Simulation summary

Crystal, Symmetry, Case, Method, Remark, Result
InGaSb₂, P3m1, -, GGA-PBEsol, without LO-TO splitting, highest Γ-point phonon frequency 205 cm⁻¹
HgTiCO, P3m1, on the lattice of HgZrCO, MACE-MPA-0 (machine-learned potential), without LO-TO splitting, highest Γ-point phonon frequency 642 cm⁻¹
MoReS₄, R3m, under 3 GPa, rev-vdW-DF2, -, DOS within ~0.2 eV of EF 0.619 states/eV per atom
ilmenite-type LiNbO₃, R3̄, -, GGA-PBEsol, -, total energy with respect to the C2/c structure -18.80 meV atom⁻¹
Pd₃Pt₃Si₂, Pmmm, -, SevenNet-l3i5 (machine-learned potential), -, incompressibility 201 GPa
Pt₂GeSi, Pmn2₁, +0.75% (010) biaxial strain, PET-MAD-S 1.6 (machine-learned potential), -, strain-induced change in total energy 1.094 meV atom⁻¹; average in-plane stress (σxx + σyy)/2 (tensile > 0) 1.396 GPa
Co₂TeO₆, P4₂/mnm, -, PBE+U, -, formation energy -1.36 eV atom⁻¹
RbAu5, P6/mmm, on the lattice of KAu5, SCAN, -, computed electronic band gap 0.00 eV
Zr₂MoRu₃Si₃, Amm2, [100] axis strained uniaxially by -2%, r²SCAN, -, DOS within ~0.2 eV of EF 0.571 states/eV per atom; strain-induced change in total energy 2.876 meV atom⁻¹; tension-positive uniaxial stress -2.955 GPa
Cs₂HgO₂, I4/mmm, -1% (001) biaxial strain, GGA-PBE, -, strain-induced change in total energy 0.670 meV atom⁻¹; average in-plane stress (σxx + σyy)/2 (tensile > 0) -0.258 GPa
Cu₃Sn, Fm3̄m, in the unit cell of Ni₃Sn, GGA-PBEsol, -, DOS within ~0.2 eV of EF 0.190 states/eV per atom; average Fermi velocity 13.16 10⁵ m/s
Bi₂FeAlO₆, C2/m, -, AM05, -, formation energy -1.59 eV atom⁻¹